{"compound": "C12H20AuF6N4Sb", "space_group": "P-1, No. 2", "system": "Sb-121 Moessbauer spectrometry", "method": "r2SCAN+rVV10", "isomeric shift of Sb referred to InSb [mm/s]": 9.89, "Sb quadrupole coupling constant [mm/s]": 0.69, "principal EFG component Vzz at the Sb site [×10²¹ V/m²]": -1.56, "EFG asymmetry parameter η at the Sb site": 0.18}
{"compound": "CdSbS2Cl", "space_group": "Pnma, No. 62", "system": "Sb-121 Moessbauer spectrometry", "method": "r2SCAN", "isomeric shift of Sb referred to InSb [mm/s]": -6.54, "Sb quadrupole coupling constant [mm/s]": 10.16, "principal EFG component Vzz at the Sb site [×10²¹ V/m²]": -23.2, "EFG asymmetry parameter η at the Sb site": 0.04}
{"compound": "Y10Si3Sb3", "space_group": "P-62m, No. 189", "system": "Sb-121 Moessbauer spectrometry", "method": "r2SCAN", "isomeric shift of Sb referred to InSb [mm/s]": 1.65, "Sb quadrupole coupling constant [mm/s]": -4.20, "principal EFG component Vzz at the Sb site [×10²¹ V/m²]": 9.58, "EFG asymmetry parameter η at the Sb site": 0.25}
{"compound": "ordered TiSb0.25As0.5P0.25", "space_group": "P-3m1, No. 164", "system": "Sb-121 Moessbauer spectrometry", "method": "r2SCAN", "isomeric shift of Sb referred to InSb [mm/s]": 1.15, "Sb quadrupole coupling constant [mm/s]": 2.78, "principal EFG component Vzz at the Sb site [×10²¹ V/m²]": -6.34, "EFG asymmetry parameter η at the Sb site": 0.00}
{"compound": "Pt15Zn4Sb", "space_group": "P4/mmm, No. 123", "system": "Sb-121 Moessbauer spectrometry", "method": "r2SCAN", "isomeric shift of Sb referred to InSb [mm/s]": -0.02, "Sb quadrupole coupling constant [mm/s]": -2.76, "principal EFG component Vzz at the Sb site [×10²¹ V/m²]": 6.29, "EFG asymmetry parameter η at the Sb site": 0.00}
{"compound": "Rh3SbTe", "space_group": "Pmc21", "system": "121Sb Mössbauer spectrum", "method": "r2SCAN", "isomeric shift of Sb referred to InSb [mm/s]": 1.69, "Sb quadrupole coupling constant [mm/s]": -9.17, "principal EFG component Vzz at the Sb site [×10²¹ V/m²]": 20.9, "EFG asymmetry parameter η at the Sb site": 0.08}
{"compound": "palladium diantimonide (PdSb2)", "space_group": "Pnnm, No. 58", "system": "Sb-121 Moessbauer spectrometry", "method": "r2SCAN", "isomeric shift of Sb referred to InSb [mm/s]": -1.12, "Sb quadrupole coupling constant [mm/s]": -3.12, "principal EFG component Vzz at the Sb site [×10²¹ V/m²]": 7.12, "EFG asymmetry parameter η at the Sb site": 0.03}
{"compound": "Mg2Pd5Sb", "space_group": "Pbam", "system": "121Sb Mössbauer spectrum", "method": "r2SCAN", "isomeric shift of Sb referred to InSb [mm/s]": 2.18, "Sb quadrupole coupling constant [mm/s]": -2.34, "principal EFG component Vzz at the Sb site [×10²¹ V/m²]": 5.33, "EFG asymmetry parameter η at the Sb site": 0.02}
{"compound": "Sc4SnSbN2", "space_group": "P-6m2, No. 187", "system": "Sb-121 Moessbauer spectrometry", "method": "r2SCAN", "isomeric shift of Sb referred to InSb [mm/s]": -0.33, "Sb quadrupole coupling constant [mm/s]": 12.64, "principal EFG component Vzz at the Sb site [×10²¹ V/m²]": -28.8, "EFG asymmetry parameter η at the Sb site": 0.00}
{"compound": "trirutile zinc antimonate", "system": "Sb-121 Moessbauer spectrometry", "method": "r2SCAN", "isomeric shift of Sb referred to InSb [mm/s]": 8.29, "Sb quadrupole coupling constant [mm/s]": 1.88, "principal EFG component Vzz at the Sb site [×10²¹ V/m²]": -4.28, "EFG asymmetry parameter η at the Sb site": 0.14}
{"compound": "CuAu14Sb", "space_group": "Amm2", "system": "121Sb Mössbauer spectrum", "method": "r2SCAN", "isomeric shift of Sb referred to InSb [mm/s]": -2.43, "Sb quadrupole coupling constant [mm/s]": 3.26, "principal EFG component Vzz at the Sb site [×10²¹ V/m²]": -7.43, "EFG asymmetry parameter η at the Sb site": 0.29}
{"compound": "Rh2SnSb", "space_group": "Pmc21", "system": "121Sb Mössbauer spectrum", "method": "r2SCAN", "isomeric shift of Sb referred to InSb [mm/s]": 1.37, "Sb quadrupole coupling constant [mm/s]": 4.27, "principal EFG component Vzz at the Sb site [×10²¹ V/m²]": -9.75, "EFG asymmetry parameter η at the Sb site": 0.90}
{"compound": "Sr3Al3Ge2SbO14", "space_group": "P321, No. 150", "system": "Sb-121 Moessbauer spectrometry", "method": "r2SCAN", "isomeric shift of Sb referred to InSb [mm/s]": 8.58, "Sb quadrupole coupling constant [mm/s]": 1.99, "principal EFG component Vzz at the Sb site [×10²¹ V/m²]": -4.54, "EFG asymmetry parameter η at the Sb site": 0.00}
{"compound": "CaY2CSb", "space_group": "P4/mmm, No. 123", "system": "Sb-121 Moessbauer spectrometry", "method": "r2SCAN", "isomeric shift of Sb referred to InSb [mm/s]": 1.74, "Sb quadrupole coupling constant [mm/s]": -2.02, "principal EFG component Vzz at the Sb site [×10²¹ V/m²]": 4.62, "EFG asymmetry parameter η at the Sb site": 0.00}
{"compound": "BiMnSbO6", "space_group": "P-31c, No. 163", "system": "Sb-121 Moessbauer spectrometry", "method": "r2SCAN", "isomeric shift of Sb referred to InSb [mm/s]": 7.69, "Sb quadrupole coupling constant [mm/s]": -2.01, "principal EFG component Vzz at the Sb site [×10²¹ V/m²]": 4.59, "EFG asymmetry parameter η at the Sb site": 0.02}
{"compound": "Ba2Ca2Sb2S", "space_group": "I4/mmm, No. 139", "system": "Sb-121 Moessbauer spectrometry", "method": "r2SCAN+rVV10", "isomeric shift of Sb referred to InSb [mm/s]": 1.30, "Sb quadrupole coupling constant [mm/s]": 1.84, "principal EFG component Vzz at the Sb site [×10²¹ V/m²]": -4.21, "EFG asymmetry parameter η at the Sb site": 0.00}
{"compound": "Zr2Pd2AlSb", "space_group": "I-42d, No. 122", "system": "Sb-121 Moessbauer spectrometry", "method": "r2SCAN", "isomeric shift of Sb referred to InSb [mm/s]": 2.11, "Sb quadrupole coupling constant [mm/s]": -0.70, "principal EFG component Vzz at the Sb site [×10²¹ V/m²]": 1.60, "EFG asymmetry parameter η at the Sb site": 0.00}
{"compound": "USbS", "space_group": "P4/nmm", "system": "121Sb Mössbauer spectrum", "method": "r2SCAN", "isomeric shift of Sb referred to InSb [mm/s]": -0.67, "Sb quadrupole coupling constant [mm/s]": 16.17, "principal EFG component Vzz at the Sb site [×10²¹ V/m²]": -36.9, "EFG asymmetry parameter η at the Sb site": 0.00}
{"compound": "Ag5Sb4", "space_group": "I4/mmm, No. 139", "system": "Sb-121 Moessbauer spectrometry", "method": "r2SCAN", "isomeric shift of Sb referred to InSb [mm/s]": -3.46, "Sb quadrupole coupling constant [mm/s]": -4.28, "principal EFG component Vzz at the Sb site [×10²¹ V/m²]": 9.76, "EFG asymmetry parameter η at the Sb site": 0.08}
{"compound": "Y2ZnSb", "space_group": "Amm2, No. 38", "system": "Sb-121 Moessbauer spectrometry", "method": "r2SCAN+rVV10", "isomeric shift of Sb referred to InSb [mm/s]": 1.76, "Sb quadrupole coupling constant [mm/s]": 3.43, "principal EFG component Vzz at the Sb site [×10²¹ V/m²]": -7.83, "EFG asymmetry parameter η at the Sb site": 0.41}
{"compound": "K3ScSb2", "space_group": "Ibam, No. 72", "system": "Sb-121 Moessbauer spectrometry", "method": "r2SCAN+rVV10", "isomeric shift of Sb referred to InSb [mm/s]": 1.19, "Sb quadrupole coupling constant [mm/s]": -2.62, "principal EFG component Vzz at the Sb site [×10²¹ V/m²]": 5.99, "EFG asymmetry parameter η at the Sb site": 0.23}
{"compound": "BiSnSbO6", "space_group": "P-31c, No. 163", "system": "Sb-121 Moessbauer spectrometry", "method": "r2SCAN", "isomeric shift of Sb referred to InSb [mm/s]": 7.87, "Sb quadrupole coupling constant [mm/s]": -1.89, "principal EFG component Vzz at the Sb site [×10²¹ V/m²]": 4.31, "EFG asymmetry parameter η at the Sb site": 0.00}
{"compound": "AuSbSe", "space_group": "Pmn21, No. 31", "system": "Sb-121 Moessbauer spectrometry", "method": "r2SCAN+rVV10", "isomeric shift of Sb referred to InSb [mm/s]": -2.87, "Sb quadrupole coupling constant [mm/s]": -9.12, "principal EFG component Vzz at the Sb site [×10²¹ V/m²]": 20.8, "EFG asymmetry parameter η at the Sb site": 0.00}
{"compound": "Fe2SbTe3", "space_group": "Pm, No. 6", "system": "Sb-121 Moessbauer spectrometry", "method": "r2SCAN", "isomeric shift of Sb referred to InSb [mm/s]": -0.59, "Sb quadrupole coupling constant [mm/s]": -12.37, "principal EFG component Vzz at the Sb site [×10²¹ V/m²]": 28.2, "EFG asymmetry parameter η at the Sb site": 0.59}
{"compound": "Ni4Sb3Se5", "space_group": "R3, No. 146", "system": "Sb-121 Moessbauer spectrometry", "method": "r2SCAN", "isomeric shift of Sb referred to InSb [mm/s]": -2.35, "Sb quadrupole coupling constant [mm/s]": -11.87, "principal EFG component Vzz at the Sb site [×10²¹ V/m²]": 27.1, "EFG asymmetry parameter η at the Sb site": 0.22}
{"compound": "MnCoSb", "space_group": "P4/nmm, No. 129", "system": "Sb-121 Moessbauer spectrometry", "method": "r2SCAN", "isomeric shift of Sb referred to InSb [mm/s]": 1.29, "Sb quadrupole coupling constant [mm/s]": 3.40, "principal EFG component Vzz at the Sb site [×10²¹ V/m²]": -7.75, "EFG asymmetry parameter η at the Sb site": 0.00}
{"compound": "Ba4SbAsCl2", "space_group": "P2/m, No. 10", "system": "Sb-121 Moessbauer spectrometry", "method": "r2SCAN+rVV10", "isomeric shift of Sb referred to InSb [mm/s]": 1.16, "Sb quadrupole coupling constant [mm/s]": -2.59, "principal EFG component Vzz at the Sb site [×10²¹ V/m²]": 5.91, "EFG asymmetry parameter η at the Sb site": 0.19}
{"compound": "RbBaSbSe4", "space_group": "P21/m, No. 11", "system": "Sb-121 Moessbauer spectrometry", "method": "r2SCAN+rVV10", "isomeric shift of Sb referred to InSb [mm/s]": 1.87, "Sb quadrupole coupling constant [mm/s]": -1.41, "principal EFG component Vzz at the Sb site [×10²¹ V/m²]": 3.21, "EFG asymmetry parameter η at the Sb site": 0.28}
{"compound": "Ba6Bi2SbP", "space_group": "P21/c", "system": "121Sb Mössbauer spectrum", "method": "r2SCAN+rVV10", "isomeric shift of Sb referred to InSb [mm/s]": 0.99, "Sb quadrupole coupling constant [mm/s]": -3.27, "principal EFG component Vzz at the Sb site [×10²¹ V/m²]": 7.46, "EFG asymmetry parameter η at the Sb site": 0.39}
{"compound": "Sc2Zr3Sb3", "space_group": "P63/mcm, No. 193", "system": "Sb-121 Moessbauer spectrometry", "method": "r2SCAN", "isomeric shift of Sb referred to InSb [mm/s]": 1.97, "Sb quadrupole coupling constant [mm/s]": -4.69, "principal EFG component Vzz at the Sb site [×10²¹ V/m²]": 10.7, "EFG asymmetry parameter η at the Sb site": 0.73}
{"compound": "Y4SbTe2Se", "space_group": "P2/m, No. 10", "system": "Sb-121 Moessbauer spectrometry", "method": "r2SCAN+rVV10", "isomeric shift of Sb referred to InSb [mm/s]": 1.74, "Sb quadrupole coupling constant [mm/s]": 0.46, "principal EFG component Vzz at the Sb site [×10²¹ V/m²]": -1.05, "EFG asymmetry parameter η at the Sb site": 0.73}
{"compound": "AgAu4Sb", "space_group": "Cmmm, No. 65", "system": "Sb-121 Moessbauer spectrometry", "method": "r2SCAN", "isomeric shift of Sb referred to InSb [mm/s]": -3.40, "Sb quadrupole coupling constant [mm/s]": -0.48, "principal EFG component Vzz at the Sb site [×10²¹ V/m²]": 1.09, "EFG asymmetry parameter η at the Sb site": 0.19}